Simulation summary

According to r2SCAN meta-GGA, Ti12CuSn3 [Pmmm] has a volume per atom of 17.4 A^3/atom.
According to r2SCAN meta-GGA, Ti6Mn5Co [Immm] has an electric field gradient (EFG) V_zz at cobalt nuclei of 0.50 ×10²¹ V/m², a quadrupole asymmetry parameter for cobalt of 0.62, a size of the Co NMR quadrupolar coupling C_Q of 5.08 MHz and a highest ν_NQR(Co) of 1.04 MHz.
According to r²SCAN+rVV10, Na2CeTbSe4 [P2/m] has a CB effective mass m_e* at 9° from the a* direction of 0.75 m₀, an electron m* (∥ b) of 0.80 m₀ and an effective electron mass at 9° to the c direction of 0.89 m₀.
At the r2SCAN meta-GGA level, HfTi2Rh5 [Pbam] shows a formation energy of -0.82 eV per atom.
According to r²SCAN+rVV10, ordered Ta5Te0.5Se1.5 [P4mm] has a theoretical VBM–CBM gap of 0.00 eV.
At the r²SCAN+rVV10 level, C20H12Br5I [P-1] shows a volume per atom of 13.9 A^3/atom.
According to r²SCAN+rVV10 shifted to the HSE06 gap, ZrBr2 [P-1] has a theoretical onset energy in excess of the band gap E_g of 0.07 eV, an E_onset (direct absorption, α = 10/μm) of 1.19 eV, an absorption coefficient at 589 nm from direct transitions of 4.3 per μm and an ideal solar cell efficiency for a 0.5 μm thick absorber with direct absorption only of 30.0 %.
According to r2SCAN meta-GGA, MoFeNi2 [I4/mmm] has an electric field gradient (EFG) V_zz at molybdenum nuclei of 3.51 ×10²¹ V/m², a quadrupole asymmetry parameter for molybdenum of 0.00, a size of the Mo NMR quadrupolar coupling C_Q of 1.87 MHz, a highest ν_NQR(Mo) of 0.560 MHz, an electric field gradient (EFG) V_zz at iron nuclei of 3.48 ×10²¹ V/m² and a quadrupole asymmetry parameter for iron of 0.00.
According to r2SCAN meta-GGA, AuInZrS3 [Cmcm] has a volume per atom of 22.9 A^3/atom.
According to r²SCAN+rVV10, BiNpCl2F6 [Pmmn] has a theoretical VBM–CBM gap of 1.31 eV.
At the r²SCAN+rVV10 level, ordered NaSn0.5Si0.5S2 [Pmn21] shows a nearest-neighbour bond length d(Si–S) of 2.12 Å, a nearest-neighbour bond length d(Sn–S) of 2.50 Å and a nearest-neighbour bond length d(Na–S) of 2.69 Å.
According to r2SCAN meta-GGA, ScFeRuP2 [I-4m2] has an avg. Bader vol. (Sc) of 10.8 Å3, an avg. Bader vol. (Fe) of 11.4 Å3, an avg. Bader vol. (Ru) of 15.8 Å3 and an avg. Bader vol. (P) of 15.3 Å3.
At the r2SCAN meta-GGA level, RaLa2CoS5 [I4/mcm] shows a centre of gravity of the occupied S 3p states with respect to the top of the valence band of -2.31 eV.
According to r2SCAN meta-GGA, CuSeO4 [C2/c] has a band gap pressure coefficient of -15.7 meV/GPa, a theoretical bandgap volume deformation potential α_V of 0.34 eV, a theoretical direct-gap volume deformation potential a_V of -0.45 eV, a logarithmic volume derivative of the magnetic moment of 0.04 and a B of 21.5 GPa.
At the r²SCAN+U level, NiFeSnO4 [Imma] shows an energy separation to the next valence band of the same spin of 0.00 eV.
According to r2SCAN meta-GGA, ScCoBC [P4/nmm] has a size of the Co NMR quadrupolar coupling C_Q of 16.1 MHz, a highest ν_NQR(Co) of 3.45 MHz, an electric field gradient (EFG) V_zz at boron nuclei of -1.83 ×10²¹ V/m², a quadrupole asymmetry parameter for boron of 0.00, a size of the B NMR quadrupolar coupling C_Q of 1.79 MHz and a highest ν_NQR(B) of 0.896 MHz.
According to r2SCAN meta-GGA, YHf2N3 [P-3m1] has an electric field gradient (EFG) V_zz at yttrium nuclei of -4.23 ×10²¹ V/m², a quadrupole asymmetry parameter for yttrium of 0.00, an electric field gradient (EFG) V_zz at hafnium nuclei of 2.38 ×10²¹ V/m², a quadrupole asymmetry parameter for hafnium of 0.00, a size of the Hf NMR quadrupolar coupling C_Q of 194 MHz and a highest ν_NQR(Hf) of 41.6 MHz.
According to r2SCAN meta-GGA, Y4UAs5 [I4/m] has an avg. Bader vol. (Y) of 15.7 Å3, an avg. Bader vol. (U) of 21.9 Å3 and an avg. Bader vol. (As) of 32.7 Å3.
According to r2SCAN meta-GGA, CuAgAu4 [Cmmm] has a theoretical SOC-corrected band gap of 0.00 eV.
According to r²SCAN+rVV10, ordered TlI0.4Cl0.6 [C2/m] has a theoretical VBM–CBM gap of 2.35 eV.
At the r2SCAN meta-GGA level, ScHf3S6 [C2/m] shows a reflectance at 450 nm of 21 %, a reflectance at 550 nm of 13 %, a reflectance at 633 nm of 26 % and a reflectance at 650 nm of 33 %.
According to HSE06 hybrid DFT, wadeite-type K2HfSi3O9 has a theoretical direct band gap of 6.84 eV, a theoretical SOC-corrected band gap of 6.66 eV and a theoretical direct band gap with SOC of 6.83 eV.
At the GW (G0W0@r²SCAN) level, zinc-blende ZnSe [F-43m] shows a theoretical direct band gap of 2.76 eV, a QP renormalization factor Z_VBM of 0.78, a quasi-particle pole strength at the conduction band bottom of 0.81, a theoretical SOC-corrected band gap of 2.64 eV and a theoretical direct band gap with SOC of 2.64 eV. In experiments on it, the band gap is 2.58 eV (298 K) and the band gap is 2.7 eV (zincblende, 298 K).
According to r²SCAN+rVV10, Ca5As4 [Cmce] has a shear modulus G of 30.6 GPa, a Young's modulus of 76.7 GPa, a Poisson ratio of 0.25, a ρ_calc of 3.69 g/cm3, a B of 51.8 GPa and a universal anisotropy index A^U of 0.54.